Calculated properties

interface of Ga0.5625In0.4375As with Al0.625Ga0.375As0.6875Sb0.3125 on In0.25Al0.75As(001); HSE06 with spin–orbit coupling; conduction band offset of Al0.625Ga0.375As0.6875Sb0.3125 with respect to Ga0.5625In0.4375As 0.837 eV; valence band offset of Ga0.5625In0.4375As with respect to Al0.625Ga0.375As0.6875Sb0.3125 -0.0236 eV; calculated band gap E_g of Ga0.5625In0.4375As 0.743 eV; calculated band gap E_g of Al0.625Ga0.375As0.6875Sb0.3125 1.56 eV
KNbO3/KTaO3 on SrTiO3(001); a dielectric-dependent hybrid with spin–orbit coupling (remark: this method failed a lab check: barrier for electrons); conduction band offset of KTaO3 with respect to KNbO3 0.672 eV
interface of GaSb0.625As0.375 with Al0.75In0.25As on In0.35Ga0.65As(001); HSE06 with spin–orbit coupling; conduction band offset of Al0.75In0.25As with respect to GaSb0.625As0.375 0.175 eV; valence band offset of GaSb0.625As0.375 with respect to Al0.75In0.25As 1.01 eV; calculated band gap E_g of GaSb0.625As0.375 0.693 eV; calculated band gap E_g of Al0.75In0.25As 1.88 eV
InAs/In0.125Al0.75Ga0.125As0.375Sb0.625 on InP(001); HSE06 with spin–orbit coupling; conduction band offset of In0.125Al0.75Ga0.125As0.375Sb0.625 with respect to InAs 1.14 eV; valence band offset of InAs with respect to In0.125Al0.75Ga0.125As0.375Sb0.625 -0.126 eV; calculated band gap E_g of InAs 0.319 eV; calculated band gap E_g of In0.125Al0.75Ga0.125As0.375Sb0.625 1.34 eV
β-Al0.75Ga1.25O3/β-Al0.25Ga1.75O3 on β-Al0.25Ga1.75O3(−201); a dielectric-dependent hybrid with spin–orbit coupling; conduction band offset of β-Al0.25Ga1.75O3 with respect to β-Al0.75Ga1.25O3 -0.407 eV; calculated band gap E_g of β-Al0.75Ga1.25O3 5.82 eV; calculated band gap E_g of β-Al0.25Ga1.75O3 5.31 eV
interface of Al0.125Ga0.875As0.625Sb0.375 with In0.5625Ga0.4375As0.8125Sb0.1875 on InP(001); HSE06 with spin–orbit coupling; conduction band offset of In0.5625Ga0.4375As0.8125Sb0.1875 with respect to Al0.125Ga0.875As0.625Sb0.375 -0.443 eV; valence band offset of Al0.125Ga0.875As0.625Sb0.375 with respect to In0.5625Ga0.4375As0.8125Sb0.1875 0.0421 eV; calculated band gap E_g of Al0.125Ga0.875As0.625Sb0.375 0.809 eV; calculated band gap E_g of In0.5625Ga0.4375As0.8125Sb0.1875 0.407 eV
interface of Sn0.125Ge0.875 with Sn0.125Si0.875 on Ge(001); HSE06 with spin–orbit coupling; conduction band offset of Sn0.125Si0.875 with respect to Sn0.125Ge0.875 -0.403 eV; valence band offset of Sn0.125Ge0.875 with respect to Sn0.125Si0.875 0.654 eV
interface of NaSb0.75Ta0.25O3 with PbTiO3 on CaTiO3(001); a dielectric-dependent hybrid with spin–orbit coupling (remark: this method failed a lab check: barrier for electrons); conduction band offset of PbTiO3 with respect to NaSb0.75Ta0.25O3 -0.387 eV
interface of Ga0.4375In0.5625As with In0.1875Al0.6875Ga0.125As0.5625Sb0.4375 on In0.625Al0.375As(001); HSE06 with spin–orbit coupling; conduction band offset of In0.1875Al0.6875Ga0.125As0.5625Sb0.4375 with respect to Ga0.4375In0.5625As 1.01 eV; valence band offset of Ga0.4375In0.5625As with respect to In0.1875Al0.6875Ga0.125As0.5625Sb0.4375 -0.0343 eV; calculated band gap E_g of Ga0.4375In0.5625As 0.540 eV; calculated band gap E_g of In0.1875Al0.6875Ga0.125As0.5625Sb0.4375 1.51 eV
interface of In0.375Al0.375Ga0.25As with Al0.125Ga0.875As0.1875Sb0.8125 on In0.375Al0.625As(001); HSE06 with spin–orbit coupling; conduction band offset of Al0.125Ga0.875As0.1875Sb0.8125 with respect to In0.375Al0.375Ga0.25As 0.422 eV; valence band offset of In0.375Al0.375Ga0.25As with respect to Al0.125Ga0.875As0.1875Sb0.8125 -0.894 eV; calculated band gap E_g of In0.375Al0.375Ga0.25As 1.29 eV; calculated band gap E_g of Al0.125Ga0.875As0.1875Sb0.8125 0.821 eV
interface of Ga0.5In0.5As with Al0.5625In0.4375P on In0.375Ga0.625As(001); HSE06 with spin–orbit coupling; conduction band offset of Al0.5625In0.4375P with respect to Ga0.5In0.5As 0.495 eV; valence band offset of Ga0.5In0.5As with respect to Al0.5625In0.4375P 0.666 eV; calculated band gap E_g of Ga0.5In0.5As 0.708 eV; calculated band gap E_g of Al0.5625In0.4375P 1.87 eV
interface of Ga0.6875In0.3125As with In0.25Al0.75As0.25P0.75 on In0.25Ga0.75As(001); HSE06 with spin–orbit coupling; conduction band offset of In0.25Al0.75As0.25P0.75 with respect to Ga0.6875In0.3125As 0.371 eV; valence band offset of Ga0.6875In0.3125As with respect to In0.25Al0.75As0.25P0.75 0.617 eV; calculated band gap E_g of Ga0.6875In0.3125As 0.809 eV; calculated band gap E_g of In0.25Al0.75As0.25P0.75 1.80 eV
AgTaO3/NaTaO3 on SrTiO3(001); a dielectric-dependent hybrid with spin–orbit coupling (remark: this method failed a lab check: barrier for electrons); conduction band offset of NaTaO3 with respect to AgTaO3 0.253 eV
interface of Ge0.34375Si0.65625 with Ge0.21875Si0.78125 on Si0.75Ge0.25(001); HSE06 with spin–orbit coupling; conduction band offset of Ge0.21875Si0.78125 with respect to Ge0.34375Si0.65625 -0.0922 eV; valence band offset of Ge0.34375Si0.65625 with respect to Ge0.21875Si0.78125 0.120 eV; calculated band gap E_g of Ge0.34375Si0.65625 0.996 eV; calculated band gap E_g of Ge0.21875Si0.78125 1.02 eV
interface of Ge0.21875Si0.78125 with Ge on Si0.5Ge0.5(110); HSE06 with spin–orbit coupling; conduction band offset of Ge with respect to Ge0.21875Si0.78125 0.269 eV; valence band offset of Ge0.21875Si0.78125 with respect to Ge -0.708 eV; calculated band gap E_g of Ge0.21875Si0.78125 0.988 eV; calculated band gap E_g of Ge 0.548 eV
NaNbO3/NaSbO3 on LaAlO3(001); a dielectric-dependent hybrid with spin–orbit coupling (remark: this method failed a lab check: barrier for electrons); conduction band offset of NaSbO3 with respect to NaNbO3 -0.278 eV